| crystal | symmetry | case | functional | remark | result | experiment |
|---|---|---|---|---|---|---|
| cubic sodium orthoantimonate | #218 | - | PW91 | - | mean electron effective mass 0.43 electron masses | - |
| monoclinic Ni3Te2 | #11 | +1% biaxial strain in the (001) plane, other dimensions held | rSCAN | - | density of states within about 0.2 eV of the Fermi level 0.771 states/eV per atom | - |
| monoclinic SnSi2O6 | #5 | -1% uniaxial strain along [001] | MACE-MPA-0 (machine-learned potential) | - | volume 14.8 Å³ per atom | - |
| orthorhombic Hg4MnB2O6 | #58 | - | r2SCAN | - | largest spin moment on one atom 4.510 μB | - |
| Co3Ni2Cu3Al8 | Pmm2 | at 10 GPa | PBEsol | - | net magnetic moment 0.04 μB per atom | - |
| cubic BaTiO3 | Pm-3m | +2% uniaxial strain along [001] | PBEsol | - | mean electron effective mass 0.57 electron masses | BaTiO3 (P4mm): electron mass = 6.5 m_e (n-type) |
| Li2TaSbO6 | R-3 | - | vdW-DF-C09 | - | formation energy -2.33 eV per atom | - |
| hexagonal YC6 | #194 | - | MACE-MPA-0 (machine-learned potential) | - | volume 11.2 Å³ per atom | - |
| cubic dicobalt phosphide | #225 | on the lattice of Rh2P | MACE-MPA-0 (machine-learned potential) | without LO-TO splitting | highest zone-center phonon frequency 244 cm⁻¹ | - |
| HfWO4 | Pc | +4.5% shear strain between [001] and [010] | BLYP | doubtful: the average over energy may be far from the value at the Fermi level itself, and can even change the other way | density of states within about 0.4 eV of the Fermi level 0.354 states/eV per atom | - |
| Fe2CoNi | P2/m | -2% uniaxial strain along [010] | EAM (force field) | - | volume 11.4 Å³ per atom | - |
| orthorhombic LiYZnP2 | #47 | - | PBEsol+SOC | - | density of states within about 0.2 eV of the Fermi level 0.223 states/eV per atom | - |
| tetragonal Na3NbO8 | #121 | - | HSE06@PBE | - | theoretical smallest direct gap 5.122 eV | - |
| tetragonal ordered RuGe0.5Si0.5 | #123 | -2% biaxial strain in the (110) plane | MACE-MPA-0 (machine-learned potential) | - | energy relative to the unstrained cell 14.03 meV/atom; mean in-plane stress, positive in tension -9.031 GPa | - |
| trigonal ordered Sc0.5Al0.5N | #156 | -3.6% uniaxial strain along [11-20], other dimensions held | HSEsol | - | theoretical band gap 4.46 eV | - |
| tetragonal Ge2CO2 | #119 | +1% biaxial strain in the (001) plane | PBE+D3(BJ) | - | lowest optical phonon at the zone centre (negative if imaginary) 164.5 cm⁻¹; mean electronic relative permittivity 5.181 | - |